Computed values

Crystal & Symmetry & Case & Theory & Result \\
\hline
HfMo3N4 & P2/m & - & SCAN & electronic DOS in a window of about ±0.2 eV centered on the Fermi energy 0.422 states/eV per atom \\
GaFe3Mo3Ge & Pm, no. 6 & on the lattice of Mo3Fe3SnGe & PBEsol & electronic DOS in a window of about ±0.2 eV centered on the Fermi energy 0.684 states/eV per atom; DOS spin polarization near EF -3.13 %; maximum site-projected spin moment 2.348 Bohr magnetons \\